Calculated properties

| crystal | space group | case | method | result |
|---|---|---|---|---|
| Ba2GeO4 (barium orthogermanate) | #139 | +2% uniaxial deformation along [001] | MACE-MPA-0 (machine-learned potential) | energy relative to the unstrained cell 2.205 meV/atom; uniaxial stress, positive in tension 2.176 GPa |
| B2 N1 P1 | #115 | -1% uniaxial deformation along [001] | DFT (PBEsol) | energy relative to the unstrained cell 1.243 meV/atom; uniaxial stress, positive in tension -4.532 GPa |
| α-zinc pyrovanadate | - | -0.5% uniaxial deformation along [001] | SevenNet-0+D3(BJ) (machine-learned potential) | energy relative to the unstrained cell 0.099 meV/atom; uniaxial stress, positive in tension -0.462 GPa |
| MgIn2GeN4 | I-42m | -1% biaxial strain in the (100) plane | PET-OMAD-S (machine-learned potential) | energy relative to the unstrained cell 1.528 meV/atom; mean in-plane stress, positive in tension -1.815 GPa |